Computed values

* aqueous conversion of [AsO2(HPO4)(OH)]²⁻ (tetrahedral, singlet, ligand bound by 1 phosphoryl O, protonated at phosphoryl O) to [AsO(HPO4)(OH)3]²⁻ (trigonal bipyramidal, singlet, ligand bound by 1 phosphoryl O, protonated at phosphoryl O), balanced by liquid water; ligand, in any protonation state: phosphate: r²SCAN-D4/SMD//B3LYP-D4 with no outer waters (remark: not checked against measurements) standard Gibbs free energy change at 25 °C 17.6 kJ/mol
* niobium diffusion along the Σ=13 (431)[-111] symmetric tilt boundary of body-centred cubic Mo: RPBE (remark: the same calculation in r2SCAN missed its lab check) Arrhenius activation energy for diffusion along [-111], including any point-defect formation term 3.02 eV, Arrhenius activation energy for diffusion along [2-57], including any point-defect formation term 3.26 eV, activation energy in the easiest direction minus the bulk value -0.96 eV, E_a,gb(min) − E_a,bulk + ΔE_seg -1.22 eV
* monoclinic HfO2 (P21/c), oxygen vacancy defect adjacent to magnesium incorporated on the hafnium sublattice, 3-fold Hf-coordinated O site, mean distance 2.08 Å, total magnetic moment 1 μB for q = -1 and 0 μB for q = -2, metastable configuration for q = -2: HISS (remark: such values missed their lab check) vertical photoionisation energy for electron release from charge state -2 1.91 eV
* Ga2O3 with an amorphous structure, O atom (bonded to 3 Ga; 2.90 Å from the defect) at an O vacancy holding one H (charge -1; as H on metal; the missing O was bonded to 3 Ga; nearest metals Ga at 1.7 Å, Ga at 1.9 Å, Ga at 2.1 Å, Ga at 3.1 Å and Ga at 3.3 Å): r²SCAN (remark: such values missed their lab check; a learned potential made the glass; metals trap two of the electrons; includes a lasting rearrangement of the glass) ¹⁷O NMR quadrupolar coupling parameter C_Q 4.90 MHz, quadrupolar asymmetry parameter η_Q 0.70
* c-BAs, bismuth incorporated on the boron sublattice, energetically preferred configuration in each charge state: HSEsol (remark: not checked against measurements) relaxation volume for q = +2, E_F at the VBM 27.6 Å3, V_rel (q = +2, E_F = CBM) 25.6 Å3, change in formation energy per unit tensile biaxial strain in the (001) plane for charge state +2 with the Fermi level at the valence band maximum -391 meV/%, linear coefficient of E_f(ε) for uniaxial stress in the [110] direction, ε > 0 in tension, charge state +2, ε_F at the VBM -191 meV/%
* slab of hexagonal wurtzite Al0.86B0.14N(0001) in contact on both sides with the N-terminated surface of short-circuited MoN(0001) electrodes, 8-cation-layer monodomain film, minority cations ordered in zigzag chains, sharp interfaces, NiAs-structure MoN electrodes strained to the film lattice: HSE06 band edges on the r²SCAN+rVV10 line-up (remark: this method missed its lab check; the electrode is strained by up to 6.4%; an electrode reconstructed; sensitive to spin) conduction-band offset from the electrode Fermi level (P away from the interface) 4.54 eV, conduction-band offset from the electrode Fermi level (P toward the interface) 3.02 eV, hole barrier Φ_h at the interface with negative bound polarization charge 1.20 eV, φ_Bp at the interface where P points from the film into the electrode 2.72 eV
* Pt(MeCp)Me3 adsorbed on bare hexagonal La2O3(0001), not dissociated, surface concentration 0.83E14 cm-2: rev-vdW-DF2//r²SCAN+rVV10 (remark: not checked against measurements) E_ads (negative for stable adsorption) -0.63 eV
* zinc-blende SiGe, hydrogen interstitial adjacent to tin incorporated on the germanium sublattice, an ordered alloy, charge 0, spin 1/2, about C3v symmetry, nucleus: Si with 3 Ge at 2.39 to 2.40 Å and 1 Sn at 2.55 Å, 2.55 Å from the atom with the most spin, mean of 3 alike: r²SCAN on HSE06 geometries (remark: this charge is never the stable one; sensitive to the k-mesh; rough, as it's sensitive to the k-mesh; the isotropic part lacks core polarization) ²⁹Si isotropic hf coupling (A_xx + A_yy + A_zz)/3 -6.22 MHz, ²⁹Si dipolar hyperfine coupling T (A∥ = a_iso + 2T) -3.11 MHz